First-principles data

Neutral copper at an interstitial site in tetragonal ordered Hf0.5Zr0.5O2 (P-4m2, No. 115) (24 atoms per supercell, pure elements as reference) was studied in DFT-r2SCAN (remark: doubtful: it includes the strain energy of another functional's geometry), where its defect formation enthalpy ΔHf equals 6.37 eV.
Within DFT-PBE, a neutral O vacancy (next to 1 Nb and 1 Ta) in TaNbO5 (Pmc21) (28-atom cell, from the pure elements) is found to have a defect formation enthalpy ΔHf of 5.59 eV.
A neutral selenium vacancy in trigonal In4TeSeS2 (P3m1, No. 156) (32 atoms per supercell, pure elements as reference) was studied in MACE-MPA-0+D3(BJ) (machine-learned potential), where its defect formation enthalpy ΔHf equals 2.36 eV.
A neutral sulfur vacancy (site 1 of 2) in monoclinic Cu2In2S3Se (C2, No. 5) (32 atoms per supercell, pure elements as reference) was studied in DFT-PBEsol, where its defect formation enthalpy ΔHf equals 2.02 eV.
A neutral germanium vacancy (site 5 of 11) in trigonal lead germanide PbGe11 (P3m1, No. 156) (supercell of 48 atoms, under germanium-rich conditions) was studied in TPSS (remark: doubtful: it includes the strain energy of another functional's geometry), where its defect formation enthalpy ΔHf equals 1.80 eV.
A neutral tin vacancy (next to 4 Ge) in trigonal ordered Sn0.25Ge0.625Si0.125 (P3m1, No. 156) (32 atoms per supercell, pure elements as reference) was studied in DFT-PBE (remark: doubtful: it includes the strain energy of another functional's geometry), where its defect formation enthalpy ΔHf equals 1.23 eV.
Within DFT-PBE, a neutral gallium vacancy (site 1 of 2) in trigonal ordered Ga0.5Al0.5N (P3m1, No. 156) (32 atoms per supercell, pure elements as reference) (remark: doubtful: it includes the strain energy of another functional's geometry) is found to have a defect formation enthalpy ΔHf of 7.27 eV.
A neutral antimony-on-tellurium antisite (3-fold site) in triclinic ordered Sb2Se1.5Te1.5 (P-1, No. 2) (30 atoms per supercell, pure elements as reference) was studied in PBE+D3(BJ), where its defect formation enthalpy ΔHf equals 0.59 eV.
Within SevenNet-0 (machine-learned potential), a neutral nickel vacancy in cubic nickel silicide Ni3Si (Pm-3m, No. 221) (supercell of 32 atoms, under silicon-rich conditions) is found to have a defect formation enthalpy ΔHf of 0.18 eV.
Neutral nitrogen at an interstitial site in fcc Cu (27 atoms per supercell, pure elements as reference) was studied in DFT-PBEsol (remark: doubtful), where its defect formation enthalpy ΔHf equals 1.91 eV.
Within DFT (LDA), a neutral germanium-on-zinc antisite (site 2 of 2) in rhombohedral Zn2SnGeO6 (R3, No. 146) (40 atoms per supercell, pure elements as reference) (remark: doubtful: it includes the strain energy of another functional's geometry) is found to have a defect formation enthalpy ΔHf of 1.77 eV.
A neutral tellurium vacancy in wurtzite MgTe (P63mc, No. 186) (supercell of 36 atoms, under tellurium-rich conditions) was studied in rSCAN (remark: doubtful: it includes the strain energy of another functional's geometry), where its defect formation enthalpy ΔHf equals 4.07 eV.
Within MACE-MPA-0 (machine-learned potential), a neutral oxygen vacancy (site 1 of 6) in monoclinic ordered Ga0.5Al1.5O3 (Cm, No. 8) (30 atoms per supercell, pure elements as reference) is found to have a defect formation enthalpy ΔHf of 7.26 eV.
A neutral silicon vacancy (next to 3 C) in orthorhombic SiC (Amm2, No. 38) (biaxial strain: +3%, strain plane: (001) in the ordered crystal's basis, cell size: 32 atoms, Si-rich chemical potentials) was studied in DFT-PBEsol, where its defect formation enthalpy ΔHf equals 4.51 eV.
A neutral Zn-on-Cd antisite in Mg4CdZnO6 (P-3m1) (48-atom cell, from the pure elements) was studied in PET-OMat-S (machine-learned potential), where its defect formation enthalpy ΔHf equals -0.57 eV.
Within PET-OMAD-S (machine-learned potential), a neutral native selenium interstitial in tetragonal titanium selenide Ti5Se4 (I4/m, No. 87) (supercell of 27 atoms, under titanium-rich conditions) is found to have a defect formation enthalpy ΔHf of 5.10 eV.